Simulation summary

Task: estimate the WC result for the (10-11) surface of Pd2AuSn4 in R-3m (11.2 Å film).
Answer: density of electronic states g(E) within roughly 0.2 eV on either side of the Fermi level 0.323 states/eV per atom

Q: What does DFT-r2SCAN give for MgY2Sc in P4mm, no. 99?
A: The density of electronic states g(E) within roughly 0.2 eV on either side of the Fermi level is 1.365 states/eV per atom and the average Fermi velocity is 2.043 10⁵ m/s.

Task: estimate the DFT-r2SCAN result for YScAgCu (110) in P4mm, no. 99 (4.8 Å slab).
Answer: density of electronic states g(E) within roughly 0.2 eV on either side of the Fermi level 1.010 states/eV per atom

Task: estimate the r2SCAN+rVV10 result for CoSeBr in Pmmn, no. 59.
Answer: density of electronic states g(E) within roughly 0.2 eV on either side of the Fermi level 0.215 states/eV per atom and largest single-site spin moment (m_max) 0.172 μ_B

Task: estimate the mBEEF result for a (100) film of Nb2In5 (about 10 Å thick, with Al for the outermost In).
Answer: density of electronic states g(E) within roughly 0.2 eV on either side of the Fermi level 0.701 states/eV per atom

Q: What does DFT-r2SCAN give for Ag3Cu2Al3 in R3m?
A: The density of electronic states g(E) within roughly 0.2 eV on either side of the Fermi level is 0.269 states/eV per atom.

Q: What does DFT-r2SCAN give for a (10-10) film of FePt2 (about 15 Å thick, with Os for the outermost Fe)?
A: The density of electronic states g(E) within roughly 0.2 eV on either side of the Fermi level is 0.699 states/eV per atom, the spin polarisation near the Fermi level is -14.80 % and the largest single-site spin moment (m_max) is 3.385 μ_B.

Q: What does r2SCAN+SOC give for NbWMo (001) in C2/m, no. 12 (9.0 Å slab)?
A: The density of electronic states g(E) within roughly 0.2 eV on either side of the Fermi level is 0.740 states/eV per atom.

Q: What does DFT-r2SCAN give for the (001) surface of Sc2N in I41/amd (11.8 Å film)?
A: The density of electronic states g(E) within roughly 0.2 eV on either side of the Fermi level is 0.963 states/eV per atom.

Q: What does DFT-r2SCAN give for the (100) surface of Pt6Ni5Al in C2/m (12.9 Å film)?
A: The density of electronic states g(E) within roughly 0.2 eV on either side of the Fermi level is 0.823 states/eV per atom, the spin polarisation near the Fermi level is -53.25 % and the largest single-site spin moment (m_max) is 0.984 μ_B.

Task: estimate the DFT-PBEsol result for Mg2La3Au3Sn (010) in Amm2, no. 38 (13.1 Å slab).
Answer: density of electronic states g(E) within roughly 0.2 eV on either side of the Fermi level 0.783 states/eV per atom

Q: What does DFT-HSE06 give for the (110) surface of NbMo3 in Fm-3m (4.5 Å film)?
A: The density of electronic states g(E) within roughly 0.2 eV on either side of the Fermi level is 0.744 states/eV per atom.